{"formula": "K2SnTe3", "sg": "Cmce", "case": "(100) surface", "xc": "r2SCAN", "surface formation energy [J m-2]": 0.26}
{"formula": "CsNdTe4", "sg": "P4/nbm", "case": "(113) surface", "xc": "r2SCAN+rVV10", "surface formation energy [J m-2]": 0.46}
{"formula": "Hf2TaC2N", "sg": "R-3m, #166", "case": "(01-18)-oriented surface", "xc": "r2SCAN", "surface formation energy [J m-2]": 2.10}
{"formula": "LiCdBi", "sg": "P63mc, #186", "case": "(0001)-oriented surface", "xc": "r2SCAN+D4", "surface formation energy [J m-2]": 0.40}
{"formula": "Li2Mn2GeO5", "sg": "Cmc21, #36", "case": "(010)-oriented surface", "xc": "r2SCAN", "surface formation energy [J m-2]": 0.90}
{"formula": "ZrFe4Si2", "sg": "Pnnm, #58", "case": "(130)-oriented surface", "xc": "r2SCAN", "surface formation energy [J m-2]": 2.16}
{"formula": "V12Cu3Ga5N4", "sg": "R3", "case": "(3-1-21) surface", "xc": "r2SCAN", "surface formation energy [J m-2]": 2.58}
{"formula": "MgSb2S4", "sg": "Pbam, #55", "case": "(010)-oriented surface", "xc": "r2SCAN+rVV10", "surface formation energy [J m-2]": 0.20}
{"formula": "TaMnAl", "sg": "Cmcm, #63", "case": "(001)-oriented surface", "xc": "r2SCAN", "surface formation energy [J m-2]": 2.47}
{"formula": "LiAlH4", "sg": "P2/c", "case": "(11-1) surface", "xc": "r2SCAN", "surface formation energy [J m-2]": 0.34}
{"formula": "NaAu3Sn4", "sg": "P63mc, #186", "case": "(10-11)-oriented surface", "xc": "r2SCAN", "surface formation energy [J m-2]": 0.52}
{"formula": "beryllium selenate", "sg": "I-4, #82", "case": "(100)-oriented surface", "xc": "r2SCAN", "surface formation energy [J m-2]": 0.51}
{"formula": "rubidium auride oxide", "sg": "Pnma, #62", "case": "(001)-oriented surface", "xc": "r2SCAN", "surface formation energy [J m-2]": 0.21}
{"formula": "MoMn4Fe3", "sg": "Fmmm", "case": "(100) surface", "xc": "r2SCAN", "surface formation energy [J m-2]": 2.09}
{"formula": "ScAlCO", "sg": "R-3m", "case": "(01-12) surface", "xc": "r2SCAN", "surface formation energy [J m-2]": 1.60}
{"formula": "Li3YMn2Zr2N6", "sg": "Cm", "case": "(001) surface", "xc": "r2SCAN", "surface formation energy [J m-2]": 0.93}
{"formula": "RuSb", "sg": "Pnma, #62", "case": "(101)-oriented surface", "xc": "r2SCAN", "surface formation energy [J m-2]": 1.34}
{"formula": "V6Fe12Ga5Ge", "sg": "Cmmm, #65", "case": "(130)-oriented surface", "xc": "r2SCAN", "surface formation energy [J m-2]": 2.15}
{"formula": "GaGe14As", "sg": "F-43m", "case": "(111) surface", "xc": "r2SCAN", "surface formation energy [J m-2]": 1.07}
{"formula": "BaSe2S", "sg": "Cmm2", "case": "(100) surface", "xc": "r2SCAN+rVV10", "surface formation energy [J m-2]": 0.62}
{"formula": "HfZn3", "sg": "Imma, #74", "case": "(031)-oriented surface", "xc": "r2SCAN", "remark": "perhaps lowered by a distortion", "surface formation energy [J m-2]": 1.68}
{"formula": "Ba3La2V5O15", "sg": "P4/mmm, #123", "case": "(102)-oriented surface", "xc": "r2SCAN", "surface formation energy [J m-2]": 1.31}
{"formula": "MnPdGa4", "sg": "I4/mmm, #139", "case": "(110)-oriented surface", "xc": "r2SCAN", "surface formation energy [J m-2]": 0.94}
{"formula": "TiV2C", "sg": "P4/nmm, #129", "case": "(111)-oriented surface", "xc": "r2SCAN", "surface formation energy [J m-2]": 2.33}
{"formula": "germanium telluride", "sg": "R3m, #160", "case": "(10-14)-oriented surface", "xc": "r2SCAN+rVV10", "remark": "may be polar", "surface formation energy [J m-2]": 0.37}
{"formula": "FeIr5", "sg": "Cmmm, #65", "case": "(151)-oriented surface", "xc": "r2SCAN", "surface formation energy [J m-2]": 2.74}
{"formula": "Ca2SnS4", "sg": "P-4, #81", "case": "(111)-oriented surface", "xc": "r2SCAN+rVV10", "surface formation energy [J m-2]": 0.57}
{"formula": "HBO2", "sg": "P212121", "case": "(001) surface", "xc": "r2SCAN+rVV10", "surface formation energy [J m-2]": 0.42}
{"formula": "ScFeGe", "sg": "P-62m, #189", "case": "(21-30)-oriented surface", "xc": "r2SCAN", "surface formation energy [J m-2]": 1.74}
{"formula": "K2BaCu4F16", "sg": "P422, #89", "case": "(100)-oriented surface", "xc": "r2SCAN", "remark": "may be polar", "surface formation energy [J m-2]": 0.32}
{"formula": "Mn2IF3", "sg": "C2, #5", "case": "(201)-oriented surface", "xc": "r2SCAN+U", "surface formation energy [J m-2]": 0.22}
{"formula": "BaZnSb2Te5", "sg": "Cmcm", "case": "(011) surface", "xc": "r2SCAN", "surface formation energy [J m-2]": 0.15}